{"formula": "amorphous In-Zn oxide (In:Zn = 1:1)", "case": "O vacancy (charge +1; the missing O was bonded to 3 In and 1 Zn; nearest metals Zn at 1.8 Å, In at 2.1 Å, In at 2.1 Å, In at 2.9 Å and In at 3.1 Å)", "xc": "LAK on r2SCAN geometries", "remark": "not checked against measurements; a learned potential made the glass; it may ionize in a larger cell; this form is never the stable one in HSE06", "second-moment width √M2 of the full In, Ga and H ESR hyperfine envelope [mT]": 147.4, "rms width of the whole ESR spectrum from In, Ga and H hyperfine coupling with the dominant nucleus omitted [mT]": 12.3, "spin-density participation ratio normalised to a cell of about 160 atoms": 0.078}
{"formula": "oxidative addition (OA) of gaseous HCl to gaseous Ir(acac)(CO) giving gaseous IrH(acac)Cl(CO)", "case": "acac: acetylacetonate", "xc": "PBE0-D3(BJ)//ωB97X-D3(BJ)", "remark": "the same calculation in ωB97M-V missed its lab check on transition metals' reaction enthalpies", "enthalpy of reaction at 298 K [kJ mol⁻¹]": -203.4}
{"formula": "an adlayer of TaCp on Si-terminated TaSi2(10-12)", "case": "2.04 nm² cell", "xc": "r2SCAN+rVV10//rev-vdW-DF2", "remark": "not checked against measurements", "adlayer formation energy per adsorbate at 0.5/nm², with bulk Ta, gaseous CH₄ and gaseous H₂ as reference states [eV]": 4.02, "adlayer formation energy per adsorbate at 1.0/nm², with bulk Ta, gaseous CH₄ and gaseous H₂ as reference states [eV]": 4.03, "adlayer formation energy per adsorbate at 1.5/nm², with bulk Ta, gaseous CH₄ and gaseous H₂ as reference states [eV]": 4.21}
{"formula": "Si(100)-(2×1):H (one H on each dimer atom) with 1.7 H per nm² replaced by I", "case": "surface area of 1.18 nm² per cell", "xc": "r2SCAN+rVV10", "remark": "this method missed its lab check on level shifts", "ΔV_vac relative to the unmodified surface, referenced to the bulk-like potential in the slab interior [eV]": 0.35}
{"formula": "co-substituted antipolar Pbca-HfO₂ with V at a cation fraction of 6.25% and N at an anion fraction of 3.12%", "case": "zero external stress, random alloy modelled by one Hf₃₀V₂O₆₂N₂ SQS", "xc": "DFT (LDA)", "remark": "not checked against measurements", "shortest lattice parameter of the pseudocubic cell [angstrom]": 4.929, "intermediate-length cell edge in the pseudocubic setting [angstrom]": 4.988, "length of the longest pseudocubic cell edge [angstrom]": 5.161}
{"formula": "bare W(110)", "case": "reaction Mo(CO)6 → Mo(CO)5* + CO* at a full inhibitor layer of 3-hexyne (bound by hexyne → C6H9* + ½ H2; 3.4 per nm²), 1.48 nm² cell, gas at 10 Pa", "xc": "transition-state theory on r2SCAN+rVV10", "remark": "not checked against measurements; a structure isn't fully relaxed; from a constrained structure, not a true saddle; other bonds change too; with estimated vibrations", "log10(k_rev/s⁻¹) at 250 °C": 1.7}
{"formula": "gaseous ZrCl3(OMe)", "xc": "PBE0-D3(BJ)", "Zr-Cl bond length (central atom to ligand) [angstrom]": 2.343, "Zr-O bond length (central atom to ligand) [angstrom]": 1.863, "intrinsic atomic orbital (IAO) charge of the central Zr atom [e]": 1.37, "atoms-in-molecules (AIM) charge of the central Zr atom [e]": 2.45}
{"formula": "gas-phase ion-pair formation e⁻ + SnMe3(OH) → SnMe3⁺ + OH⁻ + e⁻", "xc": "CCSD(T)//ωB97X-D3(BJ)", "remark": "not checked against measurements", "Eth (thermochemical, 0 K) [eV]": 8.74}
{"formula": "gaseous Se(CF3)", "case": "name: (trifluoromethyl)selenium", "xc": "binary-encounter-Bethe (BEB) theory on Hartree-Fock orbitals with an ωB97M-V threshold", "remark": "not checked against measurements", "Maxwellian-averaged ionization rate coefficient at an electron temperature of 2 eV [m³/s]": 1.3e-16, "Maxwellian-averaged ionization rate coefficient at an electron temperature of 3 eV [m³/s]": 1.1e-15, "Maxwellian-averaged ionization rate coefficient at an electron temperature of 5 eV [m³/s]": 7.6e-15, "Maxwellian-averaged ionization rate coefficient at an electron temperature of 10 eV [m³/s]": 4.2e-14}
{"formula": "YMgAg", "sg": "#189", "case": "DFT-r2SCAN optimised crystal structure", "xc": "r2SCAN + Boltzmann transport with a constant relaxation time", "remark": "this method missed its lab check on Hall coefficients for a constant mean free path; so anisotropic that a polycrystal's value can lie far from the mean", "ordinary RH at 295 K (H ∥ a, low-field limit, negative if electron-like) [×10⁻¹⁰ m³/C]": 3.88, "low-field ordinary RH (295 K, H ∥ c) [×10⁻¹⁰ m³/C]": 7.55, "direction-averaged initial slope dρ_H/dB of the ordinary Hall resistivity at 295 K (negative if electron-like) [×10⁻¹⁰ m³/C]": 5.11}
{"formula": "tantalum-doped SnO₂ (space group P42/mnm) with 4.17% of the tin substituted (1.1×10²¹ dopant atoms/cm³)", "case": "periodically doped with neutral impurities, r2SCAN cell parameters from before doping, excluding SOC", "xc": "HSE06 on r2SCAN geometries", "remark": "this method missed its lab check; the Fermi level is uncertain", "Fermi energy measured from the top of the valence band [eV]": 4.143, "increase in the optical gap ΔEg,opt [eV]": 1.508}
{"formula": "amorphous SiO2 with 4.1 Si-CH3 per nm²", "case": "reaction BuSH → SBu* + H* (by S-H scission, opening one of the surface's Si-O bonds; BuSH = butanethiol), 1.45 nm² cell", "xc": "r2SCAN+rVV10", "remark": "one patch of a glass that a learned potential made; the slab may have a lower form", "H–O separation at the saddle point for the bond that forms [angstrom]": 1.23, "S–Si separation at the saddle point for the bond that forms [angstrom]": 2.35, "S–H separation at the saddle point for the bond that breaks [angstrom]": 1.60, "O–Si separation at the saddle point for the bond that breaks [angstrom]": 1.84, "lower bound on the imaginary frequency along the reaction coordinate at the transition state [cm^-1]": 962, "zero-point vibrational energy (ZPVE) correction to the transition-state energy vs separated reactants [eV]": -0.04}
{"formula": "amorphous InGaZnO₄ cooled from the melt at 270 K/ps", "case": "O atom (bonded to 3 In; to 3 In and 1 Ga without the defect; 2.08 Å from the defect) at an O vacancy (charge +2; the missing O was bonded to 3 In and 1 Ga; nearest metals In at 2.2 Å, In at 2.3 Å, Ga at 2.3 Å, In at 2.7 Å and In at 3.4 Å)", "xc": "DFT (r2SCAN)", "remark": "such values missed their lab check; a learned potential made the glass; the structure isn't a minimum in HSE06", "¹⁷O QCC (C_Q) [MHz]": 5.99, "EFG asymmetry parameter η": 0.48}
{"formula": "isolated slab with 6 metal-atom layers built from bulk antipolar Pbca HfO₂ in the (100) orientation", "case": "indexed with a = 10.0 Å, b = 5.2 Å, c = 5.0 Å, 1 × (O → NH) per 26 Å² on each surface", "xc": "r2SCAN+rVV10", "remark": "not checked against measurements; sensitive to the arrangement of H; the k-mesh can miss a band edge", "two-surface average ionization energy (IE) [eV]": 5.79, "electron affinity averaged over both surfaces [eV]": 2.50, "computed energy gap (counting any surface states) [eV]": 3.30}
{"formula": "gas-phase dissociative ionization e⁻ + SiCl3(OiPr) → SiCl2(OiPr)⁺ + Cl + 2 e⁻", "xc": "B2GP-PLYP-D3(BJ)//ωB97X-D3(BJ)", "remark": "not checked against measurements", "Eth (thermochemical, 0 K) [eV]": 11.75}
{"formula": "bixbyite In₂O₃", "case": "Au_In center, charge +2, on the In site with 6 O at 2.18 Å, atom: Au with 6 O at 2.03 Å, part of the defect", "xc": "r2SCAN ΔSCF", "remark": "such values missed their lab check, which had only other elements; the frozen core may make Au's shifts too large", "Au 4f initial-state CLS vs. Au_In (q = 0) [eV]": 3.68}